Simulation summary

NiAuCu2 intermetallic (space group R3m, No. 160) / N12 / magnetic moment: 0.00 μB per atom
CaNiCu2 intermetallic (space group R3m, No. 160) / PET-OMat-S (machine-learned potential) / lowest optical phonon at the zone centre (negative if imaginary): 92.80 cm⁻¹